Simulation summary

[HSE06] quartz (silicon dioxide) (P3221), H_i-P_Si, charge -1, spin 1/2, about C1 symmetry, nucleus: O with 1 Si at 1.59 Å and 1 P at 1.77 Å, 1.77 Å from the atom with the most spin (remark: this charge is never the stable one): isotropic ¹⁷O hyperfine coupling a = -90.9 MHz, axial ¹⁷O hyperfine coupling b (A∥ = a + 2b) = -14.6 MHz, quadrupole coupling eQVzz/h of ¹⁷O = -6.79 MHz, field-gradient asymmetry η = 0.40, net spin on the atom (in its Voronoi cell) = 0.100 electrons, net s spin on the atom (in its PAW sphere) = 0.010 electrons
[DD-PBE0 on HSE06 geometries] baddeleyite-type hafnium dioxide, H_i-Sn_Hf, charge 0, spin 1/2, about C1 symmetry, nucleus: O with 2 Hf at 2.02 to 2.10 Å and 1 Sn at 2.05 Å, 2.05 Å from the atom with the most spin (remark: this charge is never the stable one): isotropic ¹⁷O hyperfine coupling a = -70.3 MHz, axial ¹⁷O hyperfine coupling b (A∥ = a + 2b) = -10.9 MHz, quadrupole coupling eQVzz/h of ¹⁷O = -2.23 MHz, net spin on the atom (in its Voronoi cell) = 0.070 electrons